Simulation summary

formula; space group; case; functional; result
tungsten nitride W7N9; P6_3/mcm; no spin; r2SCAN; volume 11 Å³ per atom
Ti3In2C2; P-3m1; (0001) surface; r2SCAN; work function 4.1 eV
lithium lanthanum cobalt oxide LiLa2CoO6; R-3; -; r2SCAN; energy above competing phases -9 meV/atom
Pd2SeI2 (103); I4_1/amd; slab: large; the study of adsorption in HSE06 (starting from r2SCAN's structures); adsorption energy of CO by HSE06 -1.25 eV
NaScSi2O6 (110); C2/c; -; r2SCAN; surface energy 1.0 J/m²
LuSc2WRu4 intermetallic; Fd-3m; -; r2SCAN; volume 16 Å³ per atom
Mg8MoSn7Sb15I; P1; -; r2SCAN+rVV10; "largest atomic moment 2.11 μB; magnetisation 0.00 T; lead of parallel spins over the best other order -1 meV per magnetic atom"
Ba4MgAu5 intermetallic; P2_1/m; -; r2SCAN; formation energy -0.7 eV per atom
LaPd2Sn intermetallic; P2/m; -; r2SCAN; "density 8.73 g/cm³; cohesive energy 4.71 eV/atom; states at Fermi level 0.548 per eV per atom"
ZrZn2Al intermetallic; P4/mmm; (113) facet; r2SCAN; work function 3.9 eV
ordered Ge0.5Si1.5HCl (001); Pm; -; r2SCAN; surface energy 0.0 J/m²
Hf2NbMo2C4H (010); C2/m; -; PBEsol; surface energy 1.7 J/m²
scandium uranium oxide Sc6UO12; R-3; -; HSE06; computed least direct gap 3.98 eV
magnesium vanadium oxide MgVO3; P-1; no spin; r2SCAN; "density 4.16 g/cm³; cohesive energy 5.74 eV/atom"
scandium cobalt germanide Sc4Co7Ge; P-3m1; (10-10) facet; r2SCAN; surface energy 1.9 J/m²
TaRh6In5 intermetallic; R3m; -; r2SCAN; "density 10.45 g/cm³; energy above competing phases 160 meV/atom; cohesive energy 4.76 eV/atom; states at Fermi level 0.39 per eV per atom"